Calculated properties

crystal & symmetry & functional & result & expt. \\
\hline
BeV₂O₆ & C222, #21 & DFT-PBE & ρ_calc 3.07 g cm⁻³; energy relative to the most stable decomposition products 28 meV atom⁻¹; atomization energy per atom 6.07 eV/atom & - \\
SrAl₂S₄ & I422, #97 & DFT-r2SCAN & ρ_calc 2.71 g cm⁻³; energy relative to the most stable decomposition products 27 meV atom⁻¹; atomization energy per atom 4.65 eV/atom & - \\
scheelite-type LuVO4 & I41/a & r²SCAN+rVV10 & ρ_calc 7.17 g cm⁻³; energy relative to the most stable decomposition products -196 meV atom⁻¹; atomization energy per atom 6.77 eV/atom & LuVO4 (zircon type, I41/amd): density = 6.23 g/cm³ \\
NaPb₂SbTe₄ & Cmmm, #65 & r²SCAN+rVV10 & ρ_calc 6.73 g cm⁻³; energy relative to the most stable decomposition products 13 meV atom⁻¹; atomization energy per atom 3.02 eV/atom & - \\
ZrCl₄ & P2/c, #13 & r²SCAN+D4 & ρ_calc 2.74 g cm⁻³; energy relative to the most stable decomposition products -445 meV atom⁻¹ & density = 2.8 g/cm³ (specific gravity) \\
NaBa₂TcH₆ & P3̄m1, #164 & DFT-r2SCAN & ρ_calc 4.25 g cm⁻³; energy relative to the most stable decomposition products 56 meV atom⁻¹; atomization energy per atom 2.99 eV/atom & - \\
AgSrTeF & P4/nmm, #129 & r²SCAN+rVV10 & ρ_calc 6.38 g cm⁻³; energy relative to the most stable decomposition products -25 meV atom⁻¹; atomization energy per atom 4.30 eV/atom & - \\
CaMoPt & F4̄3m, #216 & DFT-PBE & ρ_calc 8.31 g cm⁻³; energy relative to the most stable decomposition products 971 meV atom⁻¹; atomization energy per atom 4.20 eV/atom; electronic density of states at the Fermi level N(E_F) 1.04 per eV per atom & - \\